Calculated properties

crystal  case  method  remark  strongest-binding-site segregation energy, relative to the most stable site in bulk Cu (negative if bound) [eV]
Cl at the Σ27 (115)[1-10] symmetric tilt grain boundary of fcc Cu  1.0 solute atoms per nm²  RPBE  the same calculation in r2SCAN missed its lab check; may depend on the cell's size  -0.44